First-principles data

crystal & symmetry & system & method & remark & result \\
\hline
amorphous InGaZnO_x (In/Ga/Zn molar ratio 1/3/2) & - & O atom (bonded to 1 Ga and 2 Zn; 3.98 Å from the defect) at an O vacancy (charge 0; the missing O was bonded to 2 Ga and 1 Zn; nearest metals Ga at 1.5 Å, Ga at 1.6 Å, Zn at 1.9 Å, Ga at 3.5 Å and Zn at 3.5 Å) & r2SCAN & not checked against measurements; a learned potential made the glass; with the core hole its sign may differ & initial-state O 1s core-level binding energy shift relative to the O average in the defect-free film 0.38 eV; initial-state oxygen 1s core-electron binding energy minus that of the same atom without the defect 0.09 eV \\
formation of SiI$_{3}$* and an adsorbed hydrogen atom from SiHI$_{3}$* on silicon-terminated C49-type TiSi$_{2}$(021) (Miller indices for a < c < b) & - & - & harmonic transition-state theory on r2SCAN+rVV10//rev-vdW-DF2 & the same calculation in rev-vdW-DF2 missed its lab check on barriers; the surface itself rearranges; an adsorbate has partly split & log10 k$_{b}$ (s⁻¹ per site, unit coverages) at 300 °C 0.1 \\
Mn at a (20$\bar{2}$1)[1$\bar{2}$10] STGB in hcp Ru & - & solute coverage 1.39 atoms/nm² & PBEsol & the same calculation in r2SCAN missed its lab check & lowest segregation energy E$_{seg}$,min with respect to the most stable solute site in bulk Ru (negative if bound) -0.04 eV \\
NH3 adsorbed on Ir(111) precovered with 2.9 CH2CHCH2 per nm² & - & 1.03 nm² cell & RPBE//rev-vdW-DF2 & the same calculation in rev-vdW-DF2 missed its lab check on clean surfaces & E$_{ads}$ (negative if bound) 0.20 eV; ΔΔE_ads vs. clean surface (positive = weaker binding) 0.93 eV \\
clean β-Si$_{3}$N$_{4}$(0001) surface & - & Cl atom (bonded to Si, and to Si of the surface; Cl-Si 2.22 Å, Cl-surface Si 2.25 Å; one of 2 alike) of intact adsorbed SiHCl3, coverage 0.67 × 10¹⁴ cm⁻² & HSE06 ΔSCF on r2SCAN+rVV10 geometries & its lab check passed, but had no case like this; the surface is metastable, as it has a lower form; at best metastable, as a reacted form is lower & binding energy E$_{b}$ of the chlorine 2p3/2 level with respect to the vacuum level of the surface without adsorbates (calibrated to one measured line) 206.59 eV \\
wurtzite gallium nitride & - & point defect Au$_{\mathrm{Ga}}$, charge +1, spin 3/2, about C3v symmetry, nucleus: Ga with 4 N at 1.94 to 1.95 Å, 5.52 Å from the atom with the most spin, mean of 3 alike & HSE06 & the isotropic part lacks core polarization & gallium-69 hyperfine parameter along the principal axis of weakest coupling -2.09 MHz; intermediate-magnitude principal value of the ⁶⁹Ga hyperfine tensor -2.47 MHz; principal value of A(⁶⁹Ga) with the greatest magnitude -2.52 MHz \\
diamond-cubic germanium & Fd$\bar{3}$m, cubic & S$_{\mathrm{Ge}}$–S$_{\mathrm{Ge}}$, at the measured lattice, charge +2, D3d symmetry, local vibrational mode: the 2nd highest of 2, 2-fold degenerate & RPBE & - & harmonic vibrational frequency (64-site supercell, single k-point) 303 cm-1 \\
bare InAs(110) surface & - & reaction ZnEt2 → ZnEt* + Et* (dissociative adsorption), 1.57 nm² surface cell & rev-vdW-DF2//r2SCAN+rVV10 & not checked against measurements & pre-reaction adsorption energy, negative when bound -0.69 eV; E$_{rxn}$ (product vs. separated reactants) -0.96 eV; reaction energy ΔE, separated reactants → product, at the most favorable site found -1.04 eV \\
Zn/Hf(0001) (single adatom, B step, triangular microfacet) & - & - & transition-state theory on PBEsol & the same calculation in r2SCAN+rVV10 missed its lab check on barriers & step-edge diffusion hop rate per path along the lower side of the step at 25 °C 460000 s⁻¹; step-edge diffusion hop rate per path along the lower side of the step at 100 °C 9.9e+06 s⁻¹; step-edge diffusion hop rate per path along the lower side of the step at 250 °C 3.2e+08 s⁻¹; step-edge diffusion hop rate per path along the lower side of the step at 400 °C 2.2e+09 s⁻¹ \\
Al$_{3}$Ni$_{2}$ & P$\bar{3}$m1, trigonal & self-supporting film (orientation (10$\bar{1}$0), thickness 2.84 nm), thickness 25 atomic layers, two Al-terminated surfaces, T = 300 K, I ∥ [1$\bar{2}$10] & PBEsol on rescaled r2SCAN geometries & not checked against measurements & ballistic conductance per unit width 19.8 G₀/nm; Sharvin conductance per unit area 0.539 ×10¹⁵ S/m²; per-area ballistic conductance ratio (G/A)/(G/A)_bulk 0.904; electrical conductivity normalized to the bulk value for the same constant relaxation time 0.766 \\
IGZO (InGaZnO$_{4}$) & P2/m, monoclinic & point defect Rh$_{\mathrm{Ga}}$, Ga and Zn ordered in rows, charge 0, spin 1, about Cs symmetry, nucleus: Ga with 5 O at 1.90 to 2.08 Å, 3.07 Å from the atom with the most spin & HSE06 & the isotropic part lacks core polarization & gallium-69 hyperfine parameter along the principal axis of weakest coupling -9.10 MHz; intermediate-magnitude principal value of the ⁶⁹Ga hyperfine tensor -10.4 MHz; principal value of A(⁶⁹Ga) with the greatest magnitude -10.6 MHz \\
HfO2 & Pca21 & La on Hf's site next to Si on Hf's site, charge 0, spin 1/2, about C1 symmetry, nucleus: Si with 4 O at 1.66 to 1.70 Å, part of the defect, 3.01 Å from the atom with the most spin & HSE06 & a lower, rearranged state exists; the electron may be partly the host's own; the isotropic part lacks core polarization & ²⁹Si HFC A$_{xx}$ (principal value of smallest magnitude) 11.3 MHz; ²⁹Si hyperfine parameter A$_{2}$ (principal values ordered by magnitude) 12.2 MHz; largest-magnitude principal value of the ²⁹Si hyperfine tensor 12.8 MHz \\
the reaction Al(acac)Cl2* → AlCl2* + acac* on Al-terminated NiAl(100) & - & acac: acetylacetonate & rev-vdW-DF2 & DFT didn't follow the whole path & breaking Al-O bond distance at the TS 3.25 Å; imaginary frequency of the transition state (magnitude, rigid slab) 32 cm-1; net Bader charge on the adsorbate in the activated complex -3.08 e; zero-point energy contribution to the forward activation barrier -0.04 eV \\
a 5-atom Fe cluster on bare wurtzite ZnO(10-10) & - & unreacted with the surface & PBEsol & the same calculation in r2SCAN+rVV10 missed its lab check & E$_{upright}$/heaped − E$_{flat}$ -0.17 eV \\
amorphous In-Ga-Zn oxide (In:Ga:Zn = 3:1:2) & - & Ga atom (bonded to 4 O; 3.24 Å from the defect) at interstitial H (charge +1; as a hydroxyl; nearest metals Zn at 2.3 Å, Zn at 2.5 Å, Zn at 2.8 Å, Ga at 3.1 Å and Zn at 3.1 Å) & r2SCAN & not checked against measurements; a learned potential made the glass; without the cell's charged background, about 0.2 eV higher per unit of positive charge; with the core hole its sign may differ & initial-state Ga 1s core-level binding energy shift relative to the Ga average in the defect-free film 0.08 eV; initial-state gallium 1s core-electron binding energy minus that of the same atom without the defect 0.04 eV \\
clean Ni(111) single-crystal surface & - & ordered monolayer of C6H6O (R-OH → RO* + ½ H2, R = phenyl), areal density 3.21 nm⁻², 1-molecule supercell & BEEF-vdW on rev-vdW-DF2 geometries & this kind of calculation missed its lab check; such changes were mostly too negative & ΔΦ -1.32 eV \\
Q³ α-cristobalite SiO$_{2}$(101) surface (4.9 SiOH nm⁻²) & - & band of the torsion of OH bonded to Hf (one mode per cell) at the reacting site before the step Hf-O-H* + TiCl4 → Hf-O-TiCl3* + HCl (earlier: HfCl4 binds at O-H and loses Cl as HCl, then H2O replaces the grafted group's Cl with OH, releasing HCl (three times)), cell area 1.6 nm² & rev-vdW-DF2 & such values missed their lab check in r2SCAN+rVV10; less sure, as it couples to atoms that were held & harmonic vibrational wavenumber ν̃ 419 cm-1 \\
Br-substituted H/4H-SiC(000$\bar{1}$) (one H atop each outermost C, 3.1 H per nm² replaced) & - & 0.98 nm² surface cell & RPBE//r2SCAN+rVV10 & on the hexagonally stacked one of this polytype's two terraces; r2SCAN+rVV10 missed its lab check on level shifts & change in vacuum level on surface modification, aligned to the potential in the slab interior 1.12 eV \\
IrF$_{6}$ + H$_{2}$O$_{2}$ → Ir(OOH)F$_{5}$ + HF (gas-phase protonolysis) & - & - & ωB97M-V//ωB97X-D3(BJ) & - & Eckart tunnelling factor for the highest TS, 100 °C, quartet pathway 1; Eckart tunnelling factor for the highest TS, 200 °C, quartet pathway 1; Eckart tunnelling factor for the highest TS, 300 °C, quartet pathway 1; Eckart tunnelling factor for the highest TS, 400 °C, quartet pathway 1 \\
dititanium nitride (Ti$_{2}$N) & P4$_{2}$/mnm, tetragonal & zinc diffusion via vacancies, at a Ti lattice site with a paired Ti vacancy, rich limits bounded by the pure elements or by spontaneously forming vacancies, no competing compounds included & PBEsol on r2SCAN geometries & the same calculation in r2SCAN missed its lab check; diffusion in real samples may be far faster & Q with thermal equilibrium vacancies (Ti-rich limit) 6.04 eV; Q with thermal equilibrium vacancies (N-rich limit) 3.83 eV \\
Mo(CH$_{2}$CHCHCH$_{2}$)$_{2}$* → Mo(CH$_{2}$CHCHCH$_{2}$)(CH$_{2}$CHCHCH)* + H* on Mo(110) & - & - & harmonic transition-state theory on r2SCAN+rVV10//rev-vdW-DF2 & the same calculation in rev-vdW-DF2 missed its lab check on barriers & log₁₀ of the forward rate constant k$_{f}$ (s⁻¹) at 200 °C 7.9; log₁₀ of the forward rate constant k$_{f}$ (s⁻¹) at 300 °C 8.9; log₁₀ of the forward rate constant k$_{f}$ (s⁻¹) at 400 °C 9.6; log10 k$_{b}$ (s⁻¹ per site, unit coverages) at 300 °C 3.9 \\
stepped V(110) surface with a single Ta adatom at a close-packed step & - & - & transition-state theory on RPBE with PBEsol's prefactor & the same calculation in r2SCAN+rVV10 missed its lab check on barriers; the adatom is metastable, as it's lower once it enters or rearranges the surface; the prefactor is assumed, and may be tenfold off; only a scale, as the barrier is under 3 kT & exchange-mediated step-descent rate per path, 250 °C 1.4e+11 s⁻¹; exchange-mediated step-descent rate per path, 400 °C 2.4e+11 s⁻¹ \\
the gas-phase dissociative ionization e⁻ + LaCp2(SiH3) → LaCp(SiH3) + Cp⁺ + 2 e⁻ & - & - & PBE0-D3(BJ)//ωB97X-D3(BJ) & not checked against measurements & thermochemical threshold at 0 K 12.56 eV \\
BCl3 adsorbed on a free monolayer of MoSe2 & - & coverage 0.66 per nm², intact & RPBE-D3//r2SCAN+rVV10 & not checked against measurements & adsorption energy E$_{ads}$ (negative = exothermic) -0.40 eV \\